Simulation summary

Calculations on Ca$_2$LaGaCu$_2$Se$_6$ in Pm, monoclinic with hybrid DFT (HSE06) yield a formation energy of -1.3 eV/atom.

Calculations on Cd$_4$SSe$_3$ in Pmm2, orthorhombic with BLYP+D3(BJ) yield a mean electron effective mass of 0.07 m_e.

Calculations on SeOH$_2$ in Pca2$_1$, orthorhombic with RS-DDH yield a calculated band gap of 3.9 eV.

With HSE12, we obtain for Ir$_2$Ga$_2$Sn in P$\bar{3}$m1, trigonal (remark: without LO-TO splitting) a highest zone-center phonon frequency of 232 cm-1.

Calculations on Rh$_2$Al$_3$ in P$\bar{3}$m1, trigonal with HSE12s yield a density of states within about 0.2 eV of the Fermi level of 0.471 states/eV per atom.

With DFT (r2SCAN), we obtain for PbHgSe$_2$ in P4/mmm, tetragonal a density of states within about 0.2 eV of the Fermi level of 0.279 states/eV per atom.

Calculations on CaNi$_3$O$_4$ in Pm$\bar{3}$n, cubic with OFR2 yield a volume of 10 Å³/atom.

With BEEF-vdW, we obtain for NaAuSe in Cmcm, orthorhombic a volume of 27 Å³/atom.

With DFT-PBEsol, we obtain for CsInBiH in P3m1 (remark: doubtful: the gap is so narrow that the bands may be crossed or inverted) a calculated smallest direct gap of 0.104 eV.

With M05-2X, we obtain for SiSn in I$\bar{4}$, tetragonal ((001) biaxial strain, ε = -1.6%) (remark: doubtful: the step to a band edge, which was taken from another method's bands, may not hold here) a calculated band gap of 2.6 eV.

Calculations on BaPd$_2$Sb$_2$ in I4/mmm, tetragonal (uniaxially strained by +2.4% along [100]) with PET-MAD-S 1.6 (machine-learned potential) yield an energy relative to the unstrained cell of 3.988 meV/atom and a uniaxial stress, positive in tension of 2.079 GPa.

With hybrid DFT (HSE06), we obtain for Hf$_2$MnSe$_3$S$_3$ in Cm, monoclinic (using the Ti$_2$MnSe$_3$S$_3$ cell parameters) a net magnetic moment of 0.3 μB/atom.

Calculations on CdHgZn6Te8 in Cm (-3% uniaxial strain along [010]) with Stillinger-Weber (force field) yield a volume of 29 Å³/atom.

With MS0, we obtain for CClAs in I4mm, tetragonal (at a pressure of 1.5 GPa) (remark: doubtful) a hole mass (harmonic mean over directions) of 1.104 m_e.

Calculations on TiAu$_4$ in I4/m, tetragonal ((001) biaxial strain, ε = +1%) with DFT-PBEsol yield an energy relative to the unstrained cell of 1.033 meV/atom and a mean in-plane stress, positive in tension of 1.120 GPa.

Calculations on MnPdP in P$\bar{6}$2m, hexagonal (ferromagnetic alignment) with hybrid DFT (HSE06) yield a net magnetic moment of 1.3 μB/atom.

Calculations on NiGaO$_3$ in P6$_3$/mmc, hexagonal (using the MnGaO$_3$ cell parameters) with DFT (r2SCAN) yield a mean distance to the nearest neighbour of 1.967 Å and a mean distance from the Ni site to its 6 nearest neighbours of 2.058 Å.

Calculations on Ba$_3$Ni$_2$O$_6$ in I4/mmm, tetragonal with hybrid DFT (HSE06) yield a net magnetic moment of 0.2 μB/atom.

With hybrid DFT (HSE06), we obtain for PbHg$_3$S$_4$ in P$\bar{4}$3m, cubic a bulk modulus of 52 GPa.

Calculations on Ag4SiCO6 in Pm with MACE-MPA-0 (machine-learned potential) yield a volume of 13 Å³/atom.

With DFT-PBEsol, we obtain for LuVAsO in Pmma, orthorhombic a formation energy of -1.6 eV/atom.

Calculations on CoAgCu$_2$ in P2/m, monoclinic with MACE-MPA-0 (machine-learned potential) yield a lowest optical phonon at the zone centre (negative if imaginary) of 74.44 cm⁻¹.

Calculations on Ga2AlSb2P in Imm2 with DFT-PBEsol yield a bulk modulus of 62 GPa.

Calculations on Li$_2$MoSe$_4$ in Fd$\bar{3}$m, cubic with vdW-DF-C09 yield a volume of 23 Å³/atom.